Calculated properties

When Nd2MgSnO6 (P21/c) is calculated with r2SCAN meta-GGA, the heat capacity per unit mass at constant volume and 298 K is 0.374 J g⁻¹ K⁻¹.

When Nb3O7F (Cm) is calculated with r2SCAN meta-GGA, the heat capacity per unit mass at constant volume and 298 K is 0.501 J g⁻¹ K⁻¹.

We ran r²SCAN+rVV10 on Fr2TcCl6 (Fm-3m) and found that its heat capacity per unit mass at constant volume and 298 K is 0.280 J g⁻¹ K⁻¹.

When triclinic dimagnesium diborate is calculated with r2SCAN meta-GGA, the heat capacity per unit mass at constant volume and 298 K is 0.901 J g⁻¹ K⁻¹.

When YCuSeS (P3m1) is calculated with r2SCAN meta-GGA, the heat capacity per unit mass at constant volume and 298 K is 0.356 J g⁻¹ K⁻¹.

When Co5RhO8 (R-3m) is calculated with r²SCAN+U, the heat capacity per unit mass at constant volume and 298 K is 0.467 J g⁻¹ K⁻¹.

When Li8TaO6 (P-1) is calculated with r2SCAN meta-GGA, the heat capacity per unit mass at constant volume and 298 K is 0.810 J g⁻¹ K⁻¹.

When YZr5O12 (P1) is calculated with r2SCAN meta-GGA, the heat capacity per unit mass at constant volume and 298 K is 0.468 J g⁻¹ K⁻¹.

We ran r²SCAN+rVV10 on CsSmSiS4 (P212121) and found that its heat capacity per unit mass at constant volume and 298 K is 0.351 J g⁻¹ K⁻¹.

When BaCa3Ge2 (Pmc21) is calculated with r2SCAN meta-GGA, the heat capacity per unit mass at constant volume and 298 K is 0.359 J g⁻¹ K⁻¹.

When silver metaborate (I-42d) is calculated with r2SCAN meta-GGA, the heat capacity per unit mass at constant volume and 298 K is 0.437 J g⁻¹ K⁻¹.

We ran r²SCAN+rVV10 on Sr3AlP3 (Cmce) and found that its heat capacity per unit mass at constant volume and 298 K is 0.419 J g⁻¹ K⁻¹.

When LiNi2P3O10 (P21/m) is calculated with r²SCAN+U, the heat capacity per unit mass at constant volume and 298 K is 0.683 J g⁻¹ K⁻¹.

When BeGeAs2 (I-42d) is calculated with r2SCAN meta-GGA, the heat capacity per unit mass at constant volume and 298 K is 0.367 J g⁻¹ K⁻¹.

When SnI2O6F2 (P21) is calculated with r²SCAN+rVV10, the heat capacity per unit mass at constant volume and 298 K is 0.419 J g⁻¹ K⁻¹.

We ran r2SCAN meta-GGA on Nowotny–Juza LiCdAs and found that its heat capacity per unit mass at constant volume and 298 K is 0.360 J g⁻¹ K⁻¹.